Simulation summary

Calculations on NaBa3CaSiS4 in No. 82 with r2SCAN yield a formation enthalpy of -1.91 eV per atom.
With HSEsol, we obtain for Mg8Cd7Sn16GeP32 in No. 1 a net magnetization of 0.00 μB per atom.
With r2SCAN, we obtain for Y2CdGa3Ge in No. 63 a theoretical energy gap of 0.00 eV.
With GW (G0W0 from HSE06), we obtain for CuCd2GaS4 in No. 3 (start: HSE06) a theoretical energy gap of 1.31 eV.